Compound & Symmetry & Case & Method & DOS within ~0.4 eV of E$_{F}$ [states/eV per atom] \\
\hline
Ti$_{3}$Ta$_{3}$C$_{4}$Si$_{2}$ & P$\bar{3}$m1, #164 & neutral C interstitial, 48-atom supercell & HSE12 & 0.241 \\